{"formula": "monoclinic NiCu", "sg": "C2/m", "xc": "GGA-PBEsol", "cell length a [angstrom]": 8.204, "unit cell dimension b [angstrom]": 2.479, "c lattice constant [angstrom]": 4.314, "ρ_calc [g cm⁻³]": 9.395, "mean nearest-neighbour (NN) spacing [angstrom]": 2.441, "lattice parameter β (conventional cell) [degrees]": 99.94}